Formula  System  Theory  θ of ejected F$_{3}$Si (from the normal, on clearing the surface) [degrees]  Lateral kinetic energy of F$_{3}$Si as it clears the surface [eV]  Internal kinetic energy E$_{kin}$,int of F$_{3}$Si on clearing the surface [eV]  Kinetic energy in the slab upon escape of the F$_{3}$Si species [eV]  Greatest atomic displacement in the substrate at the instant the recoiling F$_{3}$Si escapes [angstrom]
Si(111), with one H on each top Si atom, then modified (added HF: 2.6 per nm²)  recoil ejection of F from the surface, kick along the outward normal to the F atom, which has 1 F-Si bond to the surface and is outermost, 1.15 nm² cell at 0 K, one trajectory after a recoil of 4.881 eV  r2SCAN molecular dynamics  44  0.21  0.61  0.21  2.30